Calculated properties

Calculations on LaCuSb2 [P4/nmm, no. 129] (after r2SCAN structural relaxation) with DFT-HSE06 (remark: without dispersion, so weakly bound layers or chains may lie too far apart) yield a ballistic conductance per unit area across the (001) plane of 0.0983 ×10¹⁵ S/m², a ballistic conductance per unit area across the (100) plane of 0.446 ×10¹⁵ S/m², a ballistic conductance per unit area across the (110) plane of 0.390 ×10¹⁵ S/m², a ballistic conductance per unit area across the (101) plane of 0.414 ×10¹⁵ S/m² and a ballistic conductance per unit area across the (111) plane of 0.376 ×10¹⁵ S/m².
With a collision-limit estimate on ωB97M-V//PBE0-D3(BJ), we obtain for the gas-phase reaction AlCl3(PMe3) → AlCl3 + PMe3 (remark: not checked against measurements) a log₁₀ of the upper-bound high-pressure-limit rate coefficient in s⁻¹ at 200 °C of 1.9, a log₁₀ of the upper-bound high-pressure-limit rate coefficient in s⁻¹ at 300 °C of 4.8 and a log₁₀ of the upper-bound high-pressure-limit rate coefficient in s⁻¹ at 400 °C of 6.8.
Calculations on an O atom (bonded to 2 In and 2 Zn; 3.21 Å from the defect) at an O vacancy holding one H (charge -1; as H on metal; the missing O was bonded to 3 In and 1 Zn; nearest metals In at 1.7 Å, In at 2.3 Å, In at 2.5 Å, In at 2.5 Å and Zn at 3.5 Å) in amorphous oxide of In and Zn in the atomic ratio 1:1 with DFT-r2SCAN (remark: such values missed their lab check; a learned potential made the glass; it may ionize in a larger cell; metals trap two of the electrons, and in HSE06 such forms are almost never as stable as charge +1; the sign means little, as η is near 1) yield a ¹⁷O quadrupole coupling C_Q (eQV_zz/h) of 1.28 MHz and a quadrupolar asymmetry parameter ηQ of 0.97.
With DD-PBE0 on HSE06 geometries, we obtain for Ru on the In site (Ru_In) in bixbyite In2O3 [Ia-3, no. 206] (charge state +2, total spin 3/2, In site with CN = 6 (avg. In–O 2.18 Å), point group ≈ S6) a total net spin on indium atoms of 0.06 electrons, a total net spin on oxygen atoms of 0.76 electrons and a total net spin on ruthenium atoms of 2.18 electrons.